compound & symmetry & method & energy of formation [eV/atom] \\
\hline
monoclinic CuPd₂F₆ & P2₁/c & r2SCAN meta-GGA & -1.54 \\
CrGa4Ge & C2/m & r2SCAN meta-GGA & -0.04 \\
tetragonal Sc₂WO₅ & P4₂/m & r2SCAN meta-GGA & -3.10 \\
BaNiTiO4 & Pmc21 & r2SCAN+U & -2.56 \\